First-principles data

formula  symmetry  case  functional  remark  WF [eV]
Ta5W2  R-3m  (0001) surface, 19.5 Å film  HISS  -  3.72
Sc3RuPd2  P4/mmm  (101) surface, 9.2 Å film  vdW-DF3-opt2  -  3.87
cubic Ir1 Ta1 Zn2(110) slab  F-43m, #216  10.9 Å thick film  rVV10  -  4.83
orthorhombic Al1 Cu1 Ni2(110) slab  Pmmm, #47  6.2 Å thick film  GGA-PBEsol  -  4.92
monoclinic Hf1 S2 Se2 Ta1  Cm, #8  2D sheet, layer count 2  r2SCAN+rVV10  doubtful  4.99
Gd1 La2 O3  -  (10-10) thin film, film thickness ~9 Å, plane indexed on the ordered lattice  GGA-PBEsol  -  2.98
rhombohedral Co5 Cu2(11-20) slab  R-3m, #166  3.7 Å thick film  GGA-PBEsol  -  4.47
orthorhombic Ni1 Si1 Zr1(100) slab  Imm2, #44  3.9 Å thick film  GGA-PBEsol  -  4.39